Within r²SCANh, AgF3 [R-3c] is found to have a net spin moment of 0.00 μB per atom. CsLuCdS3 [Cmcm, orthorhombic] was studied in r²SCAN, where its net spin moment equals 0.00 μB per atom. Within r²SCAN+rVV10, TiTaTe4 [P-3m1] is found to have a net spin moment of 0.00 μB per atom. Within r²SCAN+rVV10, Li5Yb2PbBi2 [I4mm, tetragonal] (remark: the magnetic order is undecided) is found to have a net spin moment of 0.00 μB per atom. Within rev-vdW-DF2, magnesium chloride hydroxide [P2_1/m, monoclinic] is found to have a net spin moment of 0.00 μB per atom. Within r²SCAN+U, sodium hexafluoroniobate(V) [Fm-3m, cubic] is found to have a net spin moment of 0.00 μB per atom. Within PBE, CsAuHg [Imm2, orthorhombic] is found to have a net spin moment of 0.00 μB per atom. Hf2TiO6 [C2/c, monoclinic] was studied in PBE, where its net spin moment equals 0.00 μB per atom. Within r²SCAN+D4, Si3H3(NH2)NCl5 [P1, triclinic] is found to have a net spin moment of 0.00 μB per atom. BaZnOTe [P6_3mc, hexagonal] was studied in HSE06, where its net spin moment equals 0.00 μB per atom. Within r²SCAN+U, FeHfF6 [P-1, triclinic] is found to have a net spin moment of 0.00 μB per atom. Within r²SCAN, LuScPd [Pnma, orthorhombic] is found to have a net spin moment of 0.00 μB per atom.